Computed values

Sb2Te3 [Fdd2], (100) surface, 9.9 Å film by PET-MAD-S 1.6 (machine-learned potential) -> E$_{surf}$ 0.24 J m-2
Ge$_{2}$As$_{2}$Te$_{5}$ [P$\bar{3}$m1], Be-on-As substitution, 1 of 8 replaced by rev-vdW-DF2 -> energy of substitution -0.01 eV
ordered Cs$_{0.25}$K$_{0.25}$Rb$_{0.5}$CaAs [I4mm] by HSE06 -> computed VBM–CBM gap 2.01 eV
PdGa$_{4}$Al [I4/mcm], neutral antisite Pd on the Ga sublattice, relative to the pure elements, supercell of 24 atoms by r2SCAN -> E$_{form}$ -0.65 eV
φ-AgIn$_{2}$, Ti-on-In substitution, 1 of 16 replaced by r2SCAN+rVV10 (remark: doubtful) -> energy of substitution 0.61 eV
(001) V$_{2}$TiO$_{5}$ surface [Cmcm], 14.6 Å slab by r2SCAN+D3(BJ)-ATM -> conduction band minimum below the vacuum level 3.75 eV
LaAg3Zn2 [P63/mmc], (10-10) surface, 7.9 Å film by vdW-DF-C09 (remark: doubtful: the cells may differ in a second way, such as a distortion that only some of them made, so their differences needn't come from the stated change) -> work function Φ 3.82 eV
ScMn$_{4}$Al$_{8}$ [C2/m], Zn-on-Al substitution (12-fold site), 1 of 16 replaced by optB86b-vdW (remark: doubtful: it includes the strain energy of another functional's geometry) -> energy of substitution 0.63 eV
(010) BiIn$_{2}$GaS$_{6}$ surface [P2$_{1}$/m], 7.6 Å slab by r2SCAN+D4 -> E$_{surf}$ 0.47 J m-2
SrCu3 [R-3m] by vdW-DF-cx -> D(E) averaged from about 0.2 eV below to about 0.2 eV above E$_{F}$ 0.396 states/eV per atom, average band velocity magnitude at E$_{F}$ 6.658 10⁵ m/s
nickel tantalate [P4$_{2}$/mnm], Ag-on-Ta substitution, dopant: Ag, 25% by r2SCAN -> cell parameter a 4.688 Å, lattice parameter c 9.055 Å, average distance from the impurity site to the 6 nearest atoms 2.174 Å, relative change in volume per atom -2.068 %
(110) Cd$_{4}$SnS$_{5}$ surface [I4/mmm], 10.9 Å slab by rev-vdW-DF2 (remark: doubtful: it includes the strain energy of another functional's geometry) -> E$_{surf}$ 0.42 J m-2
silver aluminium selenide [R$\bar{3}$m], neutral antisite Se on the Al sublattice, relative to the pure elements, supercell of 28 atoms by r2SCAN -> E$_{form}$ 4.34 eV
Co$_{2}$Pd$_{3}$ [R$\bar{3}$m] by SevenNet-l3i5 (machine-learned potential) -> bulk modulus B$_{0}$ 158 GPa
CrRh2Sb [I4/mmm], Cu substituting for Cr, 1 in 8 by PBEsol -> energy of substitution -0.28 eV
Sn$_{2}$PtS$_{6}$ [C2/m] by MACE-MPA-0+D3(BJ) (machine-learned potential) -> Voigt–Reuss–Hill shear modulus 27.57 GPa, E$_{VRH}$ 69.75 GPa, Poisson's ratio (Hill) 0.265
CsAcTe$_{2}$ [R$\bar{3}$m], Sb-on-Te substitution, dopant: Sb, 25% by optB88-vdW (remark: doubtful: the moment doesn't fit the electron count, so bands are partly filled on this k-mesh) -> cell spin magnetic moment 0.556 Bohr magnetons, maximum spin magnetic moment on a single atom 0.166 Bohr magnetons
Zr4V8W4C5N3 [Fmm2] by r2SCAN -> D$_{calc}$ 9.151 g cm⁻³, average distance from each atom to its closest neighbor 2.081 Å, cell parameter a 8.841 Å, unit-cell edge length b 8.939 Å, lattice parameter c 14.79 Å, mean N–neighbor distance (6 nearest neighbors) 2.234 Å
ordered LuSe$_{0.5}$S$_{0.5}$ [P4/mmm] by LDA -> D(E) averaged from about 0.4 eV below to about 0.4 eV above E$_{F}$ 0.424 states/eV per atom
Si$_{2}$CN$_{4}$ [Aea2], Ir-on-Si substitution, dopant: Ir, 12.5% by HSE06 -> cell parameter a 5.580 Å, unit-cell edge length b 13.70 Å, lattice parameter c 4.876 Å, average distance from the impurity site to the 4 nearest atoms 1.968 Å, relative change in volume per atom -0.149 %
(11$\bar{2}$0) RuCoNi$_{2}$ surface [P$\bar{6}$m2], 7.6 Å slab by r2SCAN -> magnetic moment per atom 1.15 μ_B/atom
Fe2CoAl [F-43m], (110) surface, 8.0 Å film by PBEsol+DMFT -> largest long-lived d-shell local moment in the paramagnetic state 2.354 Bohr magnetons, largest instantaneous d-electron local moment 2.641 Bohr magnetons
AlB2-type scandium diboride, vanadium-on-Sc substitution, 1 of 8 replaced by LAK (remark: doubtful: it includes the strain energy of another functional's geometry) -> energy of substitution 0.19 eV
La$_{2}$Cu$_{3}$MnGe$_{4}$ [C222], Si-on-Ge substitution (site 1 of 3), 1 of 12 replaced by MACE-MPA-0 (machine-learned potential) -> energy of substitution -0.01 eV
Sn3Si4C3 [Cm] by LAK -> D(E) averaged from about 0.4 eV below to about 0.4 eV above E$_{F}$ 0.152 states/eV per atom
Al2Se5 [C2/m] by r2SCAN -> average electron effective mass 0.30 m_0
KRhF6, (11-20) film, about 8 Å thick, with Cl for the outermost F by PBEsol -> conduction band minimum below the vacuum level 6.50 eV
(11$\bar{2}$0) Ba$_{2}$AgAuAs$_{2}$ surface [P$\bar{6}$m2], 4.5 Å slab by r2SCAN -> conduction band minimum below the vacuum level 2.45 eV
MgMoRh$_{2}$ [P4/mmm] by r2SCAN -> cell parameter a 2.861 Å, lattice parameter c 7.165 Å
Ca$_{3}$Cu$_{2}$ [P4/mbm] by HSE06 -> D(E) averaged from about 0.4 eV below to about 0.4 eV above E$_{F}$ 0.567 states/eV per atom
Sr2CuP2O8 [C2/m] by SevenNet-l3i5 (machine-learned potential) (remark: not the ground state) -> atomic volume 14.8 Å³ per atom
Tl$_{2}$ZnSiTe$_{4}$ [I$\bar{4}$2m] by LDA -> hole conductivity effective mass (directional harmonic mean) 0.540 m_0